MnFeRuSn [I-4m2] / r²SCAN / G-modulus: 54 GPa / Young modulus: 145 GPa
Cs<sub>2</sub>V<sub>2</sub>As<sub>2</sub>S [Cmmm] / HSE06 / calculated VBM–CBM gap: 0.0 eV
ZnV<sub>3</sub>O<sub>4</sub> [Pm-3m] / HSE06 / formation energy: -2.2 eV per atom
FeGa<sub>2</sub>Sn [P-42<sub>1</sub>m] / r²SCAN / formation energy: 0.0 eV per atom
Cr<sub>2</sub>WSe<sub>5</sub> [C2/m] / r2SCAN+rVV10 / maximum local magnetic moment: 2.97 Bohr magnetons / saturation magnetisation μ_0M_s: 0.00 T / modulus of the electron spin polarization P(E<sub>F</sub>): 0.00 % / energy change from FM to the most stable non-FM ordering: -6 meV per magnetic atom
BaNi2HfO6 [C2/m] / PET-OMat, harmonic, on a structure that the potential relaxed and DFT didn't / wavenumber of the lowest-lying q = 0 optical phonon computed with an ML potential (negative for an unstable mode): 72 cm^-1 / highest Γ-point phonon frequency without LO-TO splitting (machine-learning potential): 756 cm^-1 / minimum phonon frequency over cell-doubling q-points with a machine-learned interatomic potential (negative values denote imaginary frequencies): 35 cm^-1 / MLIP minimum phonon frequency ω<sub>min</sub> (negative if imaginary, otherwise 0): 0 cm^-1 / phonon ω<sub>max</sub> (MLIP): 805 cm^-1 / ⟨ω<sub>ph</sub>⟩ (ML potential): 296 cm^-1
Y<sub>2</sub>Cr<sub>2</sub>S<sub>5</sub> [Pbca] / r2SCAN+rVV10 / total magnetic moment per atom: 0.0 μB/atom
CuFeRh2O5 [P-6m2] / r2SCAN+U / compression modulus: 204 GPa
Co<sub>2</sub>NbMoS<sub>6</sub> [P3m1] / r2SCAN+rVV10 / maximum local magnetic moment: 1.95 Bohr magnetons / saturation magnetisation μ_0M_s: 0.00 T / modulus of the electron spin polarization P(E<sub>F</sub>): 0.00 % / energy change from FM to the most stable non-FM ordering: -50 meV per magnetic atom
Ca<sub>4</sub>P<sub>2</sub>Se [R-3m] / r²SCAN / calculated VBM–CBM gap: 1.6 eV
BaGe<sub>2</sub>O<sub>4</sub> [P2<sub>1</sub>/c] / r²SCAN / crystallographic density D<sub>x</sub>: 4.37 g/cm^3 / E<sub>compound</sub> − E<sub>competing</sub> phases: 64 meV atom⁻¹ / cohesive energy: 5.15 eV per atom
CrSi<sub>3</sub> [P6<sub>2</sub>22] / r²SCAN / atomic volume: 13 A^3/atom
HfMo<sub>2</sub>Mn [R-3m] / r²SCAN / maximum local magnetic moment: 3.02 Bohr magnetons / saturation magnetisation μ_0M_s: 0.00 T / modulus of the electron spin polarization P(E<sub>F</sub>): 0.00 % / energy change from FM to the most stable non-FM ordering: -90 meV per magnetic atom
Sr<sub>3</sub>Nb<sub>5</sub>O<sub>15</sub> [P4/mbm] / r²SCAN / total magnetic moment per atom: 0.0 μB/atom
P2Se3 [P21/c] / r2SCAN+rVV10 / calculated VBM–CBM gap: 1.9 eV
Hf<sub>2</sub>Ga<sub>2</sub>N [P6<sub>3</sub>/mmc] / r²SCAN / atomic volume: 17 A^3/atom